Sr4Rh2ZrO9 (P321) by r2SCAN → shear modulus G 52.3 GPa, Young's modulus E 136 GPa, Poisson coefficient 0.30, ρ_calc 5.94 g cm⁻³, hydrostatic bulk modulus 110 GPa, universal anisotropic index 0.35
Nd4MnOSe6 (P63mc) by r2SCAN → shear modulus G 30.1 GPa, Young's modulus E 79.1 GPa, Poisson coefficient 0.32, ρ_calc 6.56 g cm⁻³, hydrostatic bulk modulus 71.5 GPa, universal anisotropic index 0.11
LaPd5In2 (Immm) by r2SCAN → shear modulus G 16.5 GPa, Young's modulus E 47.1 GPa, Poisson coefficient 0.43, ρ_calc 9.51 g cm⁻³, hydrostatic bulk modulus 108 GPa, universal anisotropic index 21
ScMgNiIr (F-43m) by r2SCAN → shear modulus G 58.0 GPa, Young's modulus E 152 GPa, Poisson coefficient 0.31, ρ_calc 8.72 g cm⁻³, hydrostatic bulk modulus 133 GPa, universal anisotropic index 0.82
HfVF6 (Fm-3m) by r2SCAN+U → shear modulus G 35.5 GPa, Young's modulus E 93.2 GPa, Poisson coefficient 0.31, ρ_calc 4.22 g cm⁻³, hydrostatic bulk modulus 83.2 GPa, universal anisotropic index 7.2
MnCo5 (P4/mmm) by r2SCAN → shear modulus G 105 GPa, Young's modulus E 265 GPa, Poisson coefficient 0.26, ρ_calc 8.52 g cm⁻³, hydrostatic bulk modulus 185 GPa, universal anisotropic index 1.0
LiHoP4O12 (lithium holmium tetraphosphate) (C2/c) by r2SCAN → shear modulus G 38.9 GPa, Young's modulus E 96.4 GPa, Poisson coefficient 0.24, ρ_calc 3.70 g cm⁻³, hydrostatic bulk modulus 60.2 GPa, universal anisotropic index 0.62
Cr21Fe2C6 (Fm-3m) by r2SCAN → shear modulus G 140 GPa, Young's modulus E 351 GPa, Poisson coefficient 0.25, ρ_calc 7.20 g cm⁻³, hydrostatic bulk modulus 237 GPa, universal anisotropic index 0.03